Simulation summary

compound & space group & functional & electron effective mass [electron masses] \\
\hline
PbThRb2S4 & P2/m & PBEsol & 0.82 \\